DFT results

When an O atom (neighbours Ga at 1.99 Å (which has 5 O), In at 2.10 Å (5 O), In at 2.16 Å (5 O), In at 2.48 Å (6 O)) in a-InGaZnO (In:Ga:Zn = 10:1:1) (defect-free, melt-quenched sample 6, broadened by 1 eV, energy scale aligned to the experimental peak of ZnO) is calculated with r²SCAN with half a core hole (remark: not checked against measurements; a learned potential made the glass), the O K-edge XAS peak cross-section (1st of 2 peaks) is 1.07 Mb and the X-ray absorption cross-section σ at the 2nd of 2 O K-edge peaks is 1.26 Mb.
When an O atom (bonded to 2 In and 2 Ga; 2.70 Å from the defect) at an O vacancy holding one H (charge -1; as H on metal; the missing O was bonded to 1 In and 3 Ga; nearest metals Ga at 1.8 Å, Ga at 2.0 Å, In at 2.5 Å, Ga at 2.5 Å and Ga at 3.1 Å) in amorphous In-Ga-Zn oxide (In:Ga:Zn = 1:4:1) is calculated with LAK on r²SCAN geometries (remark: such values missed their lab check; a learned potential made the glass; metals trap two of the electrons, and in HSE06 such forms are almost never as stable as charge +1), the ¹⁷O QCC (C_Q) is -2.63 MHz.
When an Al atom (bonded to 1 H at 1.67 Å and 3 O at 1.73 to 1.77 Å; bonded to the added H; 0.4 Å into the amorphous Al2O3 from the interface) at an O vacancy with added H (charge +1; 0.8 Å into the amorphous In3GaZn2O8 from the interface) in a stack of amorphous Al2O3 on amorphous In3GaZn2O8 is calculated with r²SCAN ΔSCF on HSE06 geometries (remark: atoms' shifts narrowly missed their lab check; one small model of the interface; the frozen core made Al's shifts 12% off in test molecules), the core-level shift (CLS) of Al 2p from its mean binding energy inside the pristine (defect-free) amorphous Al2O3 is 0.22 eV.
We ran DD-RSH-CAM on a K_Ga center in monoclinic Al7GaN8 in Cm (alloy with an ordered atomic arrangement) and found that its (-/2-) double acceptor level above the valence band is 2.86 eV and its (-/2-) double acceptor level below the conduction band is 3.13 eV.
When the reaction Si-O + CH3OH → Si-OCH3 + H-O of one molecule with one Si-O bond in a-SiOCN containing 11 at.% H (Si40O40N18C10H14 cell) (single reaction site picked for a low TS: breaking bond 1.63 Å, first shell of attacked Si 4 O, first shell of leaving O 2 Si, angle at leaving atom 156°) is calculated with rev-vdW-DF2 on r²SCAN+rVV10 geometries (remark: not checked against measurements; the glass is a bond-switching model), the relative energy ΔE of the reactant complex (free gas + empty glass = 0) is -0.80 eV.
We ran PBEsol on the band of the Al-Cl stretch of Cl bonded to Al (one mode per cell) at the reacting site after the step MoCl5 → MoCl4* + Cl* on Al(111) (clean) (1.1 nm² surface cell) (remark: not checked against measurements; the product may have lower forms) and found that its per-cell infrared absorption intensity for light polarized normal to the surface is 10 km/mol.
We ran ωB97X-D3(BJ) on the gas-phase oxidative addition of CH3OH to CoCl2 to form CoH(CH3O)Cl2 (remark: a species has a lower, rearranged form; a species is a high-lying doublet, not what would really form) and found that its Hirshfeld partial charge on Co in the reaction product is 0.31 e.
We ran HISS on the As_N-B_Ga associate in GaN (total magnetization (μB): 1 for q = +1, 0 for q = 0) (remark: such values missed their lab check) and found that its vertical emission energy for radiative capture of an electron by the defect in charge state +1 is 2.26 eV, its vertical absorption energy for exciting an electron from the defect at charge 0 to the conduction band is 3.85 eV, its vertical emission energy for recombination of a valence band hole with the defect in charge state 0 is 0.20 eV and its E_opt (vertical), hole photoionization to the valence band from charge +1 is 1.80 eV.
We ran r²SCAN+rVV10 on one Br atom on free-standing graphene with a divacancy whose 4 rim atoms are replaced by N and O in turn (remark: r2SCAN+rVV10 missed the one such barrier measured; bonds of the sheet break open) and found that its TS energy for crossing the sheet (free-atom reference) is 2.10 eV, its energy relative to ½ Br2 at the transition state for passing through is 3.26 eV and its relative energy of the penetration transition state, pristine-sheet adatom reference is 2.84 eV.
We ran HSE06 on the complex formed by a vanadium-for-Si substitution and a C interstitial in 4H-CSi in P6_3mc (4H polytype, charge +1, spin 1, on the quasi-cubic site of Si, about C3v symmetry, nucleus: C with 4 Si at 1.85 to 1.89 Å, 3.89 Å from the atom with the most spin, mean of 6 alike) (remark: the ground state is unsure) and found that its smallest-magnitude principal value of the ¹³C hyperfine tensor is 2.83 MHz, its middle principal component of the carbon-13 HFC tensor (ordered by magnitude) is 2.96 MHz, its largest-magnitude principal value of the ¹³C hyperfine tensor is 5.17 MHz and its core contribution to A_iso(¹³C) is -0.57 MHz.
We ran r2SCAN on an additional sodium atom in the amorphous GeSe matrix (charge state +1, E_F at midgap, averaged over the lowest-energy site of each cell) (remark: not checked against measurements; a learned potential made the glass) and found that its dissolution energy relative to bulk Na is -1.78 eV and its solution energy relative to an isolated Na atom is -2.86 eV.
We ran LAK on r²SCAN geometries on an O atom (bonded to 1 Ga and 2 Zn; 3.53 Å from the defect) at an O vacancy (charge +2; the missing O was bonded to 1 In, 1 Ga and 1 Zn; nearest metals Ga at 1.9 Å, Zn at 2.1 Å, In at 3.0 Å, In at 3.1 Å and In at 3.4 Å) in a-InGaZnO (In:Ga:Zn = 1:2:1) (remark: such values missed their lab check; a learned potential made the glass; the structure isn't a minimum in HSE06; includes a lasting rearrangement of the glass) and found that its ¹⁷O QCC (C_Q) is 5.00 MHz.
When V_O+NH near the interface of amorphous SiO2 on amorphous InGaZnO4 (a-SiO2 side of interface 1, d = 0.3 Å) is calculated with HISS (remark: one site in one model; the passivant doesn't stay bonded at the defect; includes a wider rearrangement of the stack; the same calculation in HSE06 missed its lab check), the trap energy E_T − E_V for the +3/+2 transition, with respect to the a-InGaZnO4 valence band is 1.59 eV and the trap energy E_T − E_V for the +2/0 transition, with respect to the a-InGaZnO4 valence band is 2.24 eV.
When the product complex of the gas-phase protolysis TaH2Cp2Cl + HCl → TaHCp2Cl2 + H2 (singlet) is calculated with ωB97X-D3(BJ), the S − S(separated reactants) at 298 K and 1 bar is -106.0 J/(mol K) and the sum of Hirshfeld charges on the atoms of the first reactant is 0.30 e.
When the copper–ligand dissociation step Cu(CH3C(O)CHC(CH2)O)* → Cu* + CH3C(O)CHC(CH2)O* on the Al/Cu-terminated θ-CuAl2(101) slab is calculated with harmonic transition-state theory on RPBE//rev-vdW-DF2 (remark: no saddle, as the path falls straight to the products), the log10 of the forward rate constant in s⁻¹ at 200 °C is 11.4, the log10 of the forward rate constant in s⁻¹ at 300 °C is 11.6, the log10 of the forward rate constant in s⁻¹ at 400 °C is 11.8 and the lg(k_rev/s⁻¹) at 300 °C, site-normalised, unit coverages is 9.2.
We ran harmonic transition-state theory on rev-vdW-DF2 on the reaction HCHO* → HCO* + H* on Ru(0001) precovered with 5.9 C2H5 per nm² (1.02 nm² cell) (remark: this method missed its lab check on clean surfaces' barriers; the layer rearranges into a higher form than its reference, and a lower one may exist; an adsorbed state may be short-lived) and found that its lg(k_rev/s⁻¹) at 300 °C, site-normalised, unit coverages is 8.1.
We ran HISS on an As_O center in monoclinic O2Zr in P2_1/c (oxygen site having 3 zirconium neighbours, mean distance 2.09 Å, excess of spin-up over spin-down worth 0 μB at charge +1 and 1 μB at charge 0, charge +1 relaxed to a metastable form) (remark: it has rearranged away from the named sites; a lower electronic state was found; one charge is never the lowest (negative U); the carrier changes its orbital on the way; such barriers missed their lab check, and real ones can be far lower) and found that its Marcus barrier for conduction-band electron capture by the +1 charge state is 0.00 eV.
We ran r²SCAN on r²SCAN+rVV10 geometries on the adsorbed product of the step Hf-N-H* + Si2Cl6 → Hf-N-Si(SiCl3)Cl2* + HCl (earlier: HfCl4 binds at N-H and loses Cl as HCl, then NH3 replaces the grafted group's Cl with NH2, releasing HCl (three times); SiCl3 = trichlorosilyl) on β-Si3N4(0001) termination carrying 6.0 NH2 + 6.0 NH per nm² (adsorbed at a surface density of 0.67 × 10¹⁴ per cm²) (remark: the product may have lower forms) and found that its vacuum-level shift upon adsorption (vs. the adsorbate-free surface) is 1.96 eV.
We ran DD-PBE0 on HSE06 geometries on the Si_B-Va_N associate in zinc-blende BN (charge -1, spin 1/2, about C1 symmetry, nucleus: N with 3 B at 1.54 to 1.56 Å and 1 Si at 1.89 Å, 4.03 Å from the atom with the most spin) and found that its a_iso(¹⁴N) is 15.6 MHz, its axial part b of the ¹⁴N hyperfine interaction (A∥ = a_iso + 2b) is 2.24 MHz, its ¹⁴N NQCC is -1.26 MHz and its Voronoi spin population of the atom is 0.039 electrons.
We ran RPBE at r²SCAN's lattice on Sb on Si's site next to interstitial O in zinc-blende SiGe in F-43m (an ordered alloy, charge -1, Cs symmetry, local vibrational mode: the 3rd highest of 8, mostly of atoms other than the defect's O) and found that its ω_harm (64-site cell, 1 k-point) is 441 cm^-1.
We ran rev-vdW-DF2 on the reaction Ni(EtCp)2* → Ni(EtCp)* + (EtCp)* on Ni/Si-terminated NiSi(111) precovered with 5.2 Cl per nm² (supercell area of 1.54 nm²) (remark: the layer rearranges into a higher form than its reference, and a lower one may exist; the search may have missed a lower arrangement of the layer; a lower path may have been missed; DFT didn't follow the whole path; the saddle is mainly another motion than the bond's breaking) and found that its length of the breaking Ni-C bond in the transition state is 2.31 Å, its magnitude of the imaginary vibrational wavenumber at the saddle point, slab kept rigid is 44 cm^-1, its q_ads(TS), net Bader charge is -1.27 e and its ΔZPE‡ (forward) is -0.06 eV.
We ran PBEsol on HSE06 geometries on the Ti_Hf-H_i associate in orthorhombic HfO2 in Pca2_1 (charge +2, spin 1/2, about C1 symmetry, nucleus: Ti with 7 O at 1.89 to 2.43 Å and 1 H at 2.33 Å, part of the defect, 2.07 Å from the atom with the most spin) (remark: transition-metal guests' couplings missed their lab check; the electron may be partly the host's own; the orbital term is left out, and may be large) and found that its ⁴⁷Ti anisotropic hyperfine coupling b (A∥ = a + 2b) is 0.17 MHz.
We ran PBE0-D3(BJ)/SMD//B3LYP-D4 on HF2⁻-mediated Si–O bond scission in the SiO2 model cluster Si(OSiH3)F2-OSiH3 in water (4 additional explicit H₂O, etchant at 1 mol L⁻¹, associative reaction path) (remark: this method missed its lab check; the change with temperature is unreliable; rough, as its top isn't a saddle) and found that its log₁₀(k_TST/s⁻¹) per bond (80 °C, [etchant] = 1 M) is 6.3.
We ran r²SCAN+rVV10//rev-vdW-DF2 on H2O* dissociation to OH* and H* on the Ir(111) surface with 1.9 preadsorbed EtCp ligands per nm² (supercell area of 1.61 nm²) (remark: not checked against measurements) and found that its energy change of the surface reaction, each species adsorbed on its own is 0.20 eV.